Computed values

DFT-HSE06 gives B at the In position in rhombohedral indium gallium zinc oxide (ZnInGaO4) (space group R3m) (ordered supercell, q = +3, 1 unpaired electron, off-site B) a shortest B–O distance among the neighbors of B and of its initial site of 1.49 angstrom, a k_stretch(B–O) for the O closest to B among those adjacent to it or to its initial site of 8.7 eV/Å², a d(B–O) for the 2nd closest O neighboring B or its starting site of 1.50 angstrom, a B–O bond-stretching force constant k (2nd closest O among the neighbours of B and of its original site) of 7.6 eV/Å², a B–O distance for the 3rd nearest O atom among the neighbors of B and of its initial site of 1.50 angstrom and a stretching constant k(B–O) for the 3rd nearest O among atoms neighboring B or its starting site of 8.1 eV/Å².